Simulation summary

GeBiSbS4 in R3m, neutral Sb-on-Ge antisite, 28-atom cell, from the pure elements
functional: LDA
remark: doubtful: it includes the strain energy of another functional's geometry
formation energy: 0.00 eV

HfTi3CN3 in R3m, no. 160, neutral Ti_Hf, supercell size: 32 atoms, reference: pure elements
functional: PW91
remark: doubtful: it includes the strain energy of another functional's geometry
formation energy: -0.22 eV

(110)-oriented rock salt SnSb surface in Fm-3m, no. 225, thickness t = 12.9 Å
functional: MACE-MPA-0 (machine-learned potential)
surface energy: 0.28 J/m²

(110)-oriented Heusler NiCo2Ge surface in Fm-3m, no. 225, thickness t = 4.0 Å
functional: PBEsol
net magnetic moment: 0.77 μB per atom

NbRuAl2 in I-4m2
functional: PET-OMAD-S (machine-learned potential)
elastic constant C44: 47.69 GPa
Poisson's ratio (Hill average): 0.352
longitudinal speed of sound in a polycrystal: 5.917 km/s
transverse speed of sound in a polycrystal: 2.827 km/s
elastic Debye temperature: 383.9 K

AlGaInAs3 in Imm2, no. 44, neutral Li_i, supercell size: 30 atoms, reference: pure elements
functional: MACE-MPA-0+D3(BJ) (machine-learned potential)
formation energy: -0.53 eV

GaIn5S6, Ge_In (site 2 of 3) in a sheet, 1 out of 15
functional: r2SCAN
calculated widest gap near the Fermi level: 1.813 eV
calculated gap between filled and empty levels: 0.000 eV

PbSnTe2 in Cmmm, neutral Pb-on-Sn antisite, under -1% of biaxial strain in the (110) plane ({100} on the underlying cubic axes), 32-atom cell, from the pure elements
functional: PET-MAD-S 1.6 (machine-learned potential)
formation energy: -0.43 eV

SbInSe2Te in Cm, no. 8
functional: r²SCAN+rVV10
remark: doubtful
density of states within about 0.4 eV of the Fermi level: 0.191 states/eV per atom

GeSiS3O in P1, no. 1
functional: MACE-MPA-0 (machine-learned potential)
volume: 22.4 Å³ per atom

(0001)-oriented Sn2Hf surface in P6222, no. 180, thickness t = 10.1 Å
functional: PBEsol
surface energy: 1.37 J/m²

Al2RhRu in P4/mmm, no. 123
functional: PBEsol
density of states within about 0.4 eV of the Fermi level: 0.414 states/eV per atom

AlGa5As6 in P3m1, no. 156, Hg_Ga (site 5 of 5), 1 out of 15
functional: PET-OMAD-S (machine-learned potential)
substitution energy: 1.26 eV

(11-20)-oriented EuGe2-type CaSi2 surface in P-3m1, no. 164, thickness t = 3.9 Å
functional: PBE
mean distance to the nearest neighbour: 2.643 Å
distance between the film's outermost nuclei: 2.101 Å
shortest distance between two atoms: 2.312 Å

Sb2AsPO8, sheet
functional: PBEsol
calculated band gap: 3.42 eV

(11-20)-oriented MoGeC2 surface in P3m1, no. 156, thickness t = 4.8 Å
functional: PBEsol
surface energy: 1.83 J/m²